Al2Ge2H12N2 in P21/c, No. 14 | hybrid DFT (HSE06) | effective mass of electrons: 0.85 mₑ
GaGeS3 in P-31m, No. 162 | vdW-DF3-opt2 | effective mass of electrons: 0.15 mₑ
AlGa4NP4 in R3m, No. 160 | MS1 | effective mass of electrons: 0.18 mₑ
CdF6MgRb2 in Fm-3m, No. 225 | DFT (r2SCAN) | effective mass of electrons: 0.55 mₑ
C22H32Te4 in P-1, No. 2 | r2SCAN+D3(BJ) | effective mass of electrons: 2.35 mₑ
LiO2Sb in P4/nmm, No. 129 | TPSS | effective mass of electrons: 0.27 mₑ
monoclinic CaGe2O5, [100], [010] shear strain component = +5.4% | DFT (PBEsol) | effective mass of electrons: 0.34 mₑ
BiCsKLaSe4 in P2/m, No. 10 | mBEEF (remark: doubtful) | effective mass of electrons: 0.35 mₑ
CdMg2O4Zn in P3m1, No. 156, -1.2% isotropic strain within the (0001) plane | HISS | effective mass of electrons: 0.42 mₑ
AtBi3O4 in P4/mmm, No. 123 | MGGAC | effective mass of electrons: 0.21 mₑ
CoH6NaSr in F-43m, No. 216 | SCAN | effective mass of electrons: 0.78 mₑ
Cd4MgS3Se2 in R3m, No. 160 | HSE12 | effective mass of electrons: 0.17 mₑ
wurtzite zinc monoselenide, ε_[11-20] = +1.5%, uniaxial | GLLB-SC | effective mass of electrons: 0.12 mₑ [experimental value: unstrained ZnSe (zincblende, F-43m): electron mass 0.14 m_e (300 K)]
BaNbO6ScSr in R3, No. 146 | LAK (remark: doubtful: the result may have an error that comes from the set-up or the analysis) | effective mass of electrons: 0.91 mₑ
Rb3TaS4 in I-43m, on the lattice of Rb3TaSe4 | rMGGAC | effective mass of electrons: 1.02 mₑ
Ca4HfS12Zr3 in Pm, No. 6 | DFT (r2SCAN) | effective mass of electrons: 0.58 mₑ
SSc2Se2 in R3m, No. 160 | DFT (LDA) | effective mass of electrons: 0.58 mₑ
Ba2Lu4O9Sr in R32, No. 155, under 5 GPa pressure | DFT (r2SCAN) | effective mass of electrons: 0.56 mₑ
Cu2ZnZrSe3Te in Cm | DFT (PBEsol) | effective mass of electrons: 0.82 mₑ
Se2TlYb in P63/mmc, No. 194 | DFT (r2SCAN) | effective mass of electrons: 0.36 mₑ
Mg4SeTe4Zn in Cm, No. 8 | DFT (PBEsol) | effective mass of electrons: 0.16 mₑ
dimorphite (As4S3) in Pnma, +1% biaxial strain in the (001) plane, other dimensions held | mBEEF | effective mass of electrons: 1.30 mₑ
C8H5ClN4 in P-1, No. 2, under 3 GPa pressure | r2SCAN+D3(BJ)-ATM | effective mass of electrons: 1.33 mₑ
Br3C2N in P21/c, No. 14, under 1.5 GPa pressure | DFT (LDA) | effective mass of electrons: 2.56 mₑ